DFT results

1. WTi2 (I4/mmm): r2SCAN DOS near EF (about ±0.2 eV) 1.599 states/eV per atom, Fermi velocity averaged over the Fermi surface 2.726 10⁵ m/s
2. NaO3 (Imm2), (010) surface, 13.5 Å thick layer: r2SCAN DOS near EF (about ±0.2 eV) 0.345 states/eV per atom
3. Al3Ga4Ag (C2/m), (010) surface, 4.3 Å thick layer: optB88-vdW (remark: doubtful) DOS near EF (about ±0.2 eV) 0.426 states/eV per atom
4. Zn4Mg5 (I4/mmm), (100) surface, 13.1 Å thick layer: HSEsol DOS near EF (about ±0.2 eV) 0.355 states/eV per atom
5. Sc5Se4S (Immm), (010) surface, 8.0 Å thick layer: r2SCAN DOS near EF (about ±0.2 eV) 0.578 states/eV per atom
6. CaZn (R-3m), (11-20) surface, 4.3 Å film: r2SCAN DOS near EF (about ±0.2 eV) 0.940 states/eV per atom
7. WNbTa2C2 (P3m1), (11-20) surface, 4.6 Å thick layer: PBEsol DOS near EF (about ±0.2 eV) 0.766 states/eV per atom
8. Ga2Ni4Sr (I4/mcm), (101) surface, 7.9 Å thick layer: PBEsol DOS near EF (about ±0.2 eV) 0.787 states/eV per atom
9. Al2Ni2Ru3Ti3 (Amm2): r²SCAN+rVV10 DOS near EF (about ±0.2 eV) 0.583 states/eV per atom
10. heazlewoodite-type Ni3Se2: MS1 DOS near EF (about ±0.2 eV) 0.419 states/eV per atom
11. ZnIr2Cr (P4/mmm), (110) surface, 9.6 Å thick layer: vdW-DF-cx DOS near EF (about ±0.2 eV) 0.711 states/eV per atom
12. Al3Ni2V (P4/mmm), (110) surface, 7.8 Å thick layer: optB86b-vdW DOS near EF (about ±0.2 eV) 0.666 states/eV per atom
13. FeUAs2 (P4/nmm), (100) surface, 3.9 Å thick layer: r2SCAN (remark: doubtful) DOS near EF (about ±0.2 eV) 0.664 states/eV per atom, degree of spin polarisation around EF -55.35 %, maximum site-projected spin moment 3.000 Bohr magnetons
14. AuNiPdTi, (100)-cut slab, ~8 Å thick, outermost Au replaced by Cd: OFR2 DOS near EF (about ±0.2 eV) 0.715 states/eV per atom
15. AgAuHf, (110)-cut slab, ~8 Å thick, outermost Ag replaced by Hg: HSE06 DOS near EF (about ±0.2 eV) 0.485 states/eV per atom
16. HgCu2SiSe2Te2 (Fmm2), (110) surface, 14.8 Å thick layer: LDA DOS near EF (about ±0.2 eV) 0.564 states/eV per atom
17. BaNiCu2 (R-3m): vdW-DF3-opt1 DOS near EF (about ±0.2 eV) 0.576 states/eV per atom, Fermi velocity averaged over the Fermi surface 4.466 10⁵ m/s
18. Ga2Sn2Bi (P4/mbm): PBEsol DOS near EF (about ±0.2 eV) 0.493 states/eV per atom
19. Ga2Ta4N (Pbam), (100) surface, 3.6 Å thick layer: PBEsol DOS near EF (about ±0.2 eV) 1.167 states/eV per atom
20. Pd2Ta, (001)-cut slab, ~12 Å thick, outermost Pd replaced by Ni: HSE06 DOS near EF (about ±0.2 eV) 0.462 states/eV per atom
21. Zn2SnCdTe4 (C2/m), (100) surface, 6.8 Å thick layer: HSE06 DOS near EF (about ±0.2 eV) 0.100 states/eV per atom
22. CaMg5Ag2 (Immm), (100) surface, 7.2 Å film: rMS-RPBEl DOS near EF (about ±0.2 eV) 0.563 states/eV per atom
23. Ni2WTi3 (P4/mmm), (101) surface, 11.7 Å thick layer: r2SCAN DOS near EF (about ±0.2 eV) 1.126 states/eV per atom
24. InCu2Ca (Pmma): PBEsol DOS near EF (about ±0.2 eV) 0.423 states/eV per atom, Voigt–Reuss–Hill shear modulus 32.21 GPa, Hill Young's modulus EH 83.36 GPa, Poisson's ratio (Hill) 0.294, longitudinal wave speed cL in a polycrystal 4.189 km s⁻¹, transverse elastic wave velocity in the polycrystal 2.263 km s⁻¹
25. MoWVGe6 (Fmm2), (100) surface, 7.0 Å thick layer: r²SCAN+rVV10 DOS near EF (about ±0.2 eV) 0.590 states/eV per atom, degree of spin polarisation around EF -7.61 %, maximum site-projected spin moment 2.177 Bohr magnetons
26. In4AuIrSr2 (Amm2): r²SCAN+SOC DOS near EF (about ±0.2 eV) 0.474 states/eV per atom
27. Cu2Co5 (R-3m), (11-20) surface, 6.2 Å thick layer: PBEsol DOS near EF (about ±0.2 eV) 0.999 states/eV per atom, degree of spin polarisation around EF -67.99 %, maximum site-projected spin moment 1.877 Bohr magnetons
28. InNb4Te4Se4 (F-43m), (001) surface, 11.0 Å thick layer: PBEsol DOS near EF (about ±0.2 eV) 0.399 states/eV per atom
29. InTa4 (I4/m), (001) surface, 3.5 Å thick layer: r2SCAN (remark: doubtful) DOS near EF (about ±0.2 eV) 0.861 states/eV per atom
30. NiPtRu2 (R3m), (11-20) surface, 4.0 Å thick layer: PBEsol DOS near EF (about ±0.2 eV) 1.573 states/eV per atom
31. RhCaSb2 (P4/nmm), (101) surface, 7.9 Å thick layer: r²SCAN+rVV10 (remark: doubtful) DOS near EF (about ±0.2 eV) 0.232 states/eV per atom
32. TiRu2Ge (Fm-3m), (110) surface, 4.3 Å film: r2SCAN DOS near EF (about ±0.2 eV) 0.624 states/eV per atom